{"formula": "TlLu4N3 (thallium lutetium nitride)", "sg": "No. 194", "xc": "r²SCAN", "shear modulus [GPa]": 94, "Young's modulus of elasticity [GPa]": 229}
{"formula": "Au(111)/Sb2O3(100) stack", "xc": "r2SCAN+rVV10", "film–substrate separation [angstrom]": 2.42}
{"formula": "cubic Li2S(111) grown on tetragonal Pr2O2Te(101)", "xc": "r2SCAN+rVV10 with HSE06 band edges", "remark": "4f levels left out", "valence band offset of Li2S with respect to Pr2O2Te [eV]": -1.47, "conduction band offset of Li2S with respect to Pr2O2Te [eV]": 0.610}
{"formula": "F-43m SiGe(110) on F-43m ErAuSn(110)", "xc": "r2SCAN+rVV10 with HSE06 band edges", "remark": "4f levels left out", "valence band offset of SiGe with respect to ErAuSn [eV]": -0.0619, "conduction band offset of SiGe with respect to ErAuSn [eV]": 0.919}
{"formula": "hexagonal Pd2Si(10-10)/cubic BeSe(110) stack", "xc": "r2SCAN+rVV10", "shortest interfacial contact distance [angstrom]": 2.36, "dipole potential step across the interface [eV]": -0.000965}
{"formula": "tetragonal CdSnAs2(100)/orthorhombic Ba2PdF6(100) stack", "xc": "r2SCAN+rVV10", "separation work [J m-2]": 0.410, "shortest interfacial contact distance [angstrom]": 2.16, "dipole potential step across the interface [eV]": -0.756}
{"formula": "tetragonal MgAs4(100) grown on cubic GaAs(110)", "xc": "r2SCAN+rVV10 with HSE06 band edges", "valence band offset of MgAs4 with respect to GaAs [eV]": 0.0820, "conduction band offset of MgAs4 with respect to GaAs [eV]": 0.179}
{"formula": "rock-salt InTe(100)/cubic AlAs(110) stack", "xc": "r2SCAN+rVV10", "remark": "this method failed a lab check: work of separation", "separation work [J m-2]": 0.494}